## Co/Cu(110) (single adatom, 1.5% biaxial tensile strain)
DFT (PBEsol) results
remark: the same calculation in r2SCAN+rVV10 missed its lab check on metal adatoms; the adatom is metastable, as it's lower once it enters or rearranges the surface
atomic adsorption energy with respect to the isolated atom (negative means binding): -4.142 eV

## a single Al adatom on Au(111) under 3% of biaxial tension
DFT (PBEsol) results
remark: the same calculation in r2SCAN+rVV10 missed its lab check on metal adatoms; the adatom is metastable, as it's lower once it enters or rearranges the surface
atomic adsorption energy with respect to the isolated atom (negative means binding): -3.993 eV

## isolated molybdenum adatom on a two-layer pseudomorphic molybdenum film on the (0001) surface of ruthenium
DFT (PBEsol) results
remark: the same calculation in r2SCAN+rVV10 missed its lab check on metal adatoms; the adatom is partly embedded, or the surface buckles under it; the added element's arrangement is assumed
atomic adsorption energy with respect to the isolated atom (negative means binding): -5.615 eV

## adsorbed Al monomer on compressively strained Ir(111) (3%, biaxial)
DFT (PBEsol) results
remark: the same calculation in r2SCAN+rVV10 missed its lab check on metal adatoms
atomic adsorption energy with respect to the isolated atom (negative means binding): -4.404 eV